DFT results

formula, space group, functional, remark, energy relative to the I41md structure [meV/atom]
tantalum arsenide TaAs, #186, PW91, doubtful: it includes the strain energy of another functional's geometry, 763.1
NbP, Fm-3m, LDA, doubtful: it includes the strain energy of another functional's geometry, 406.1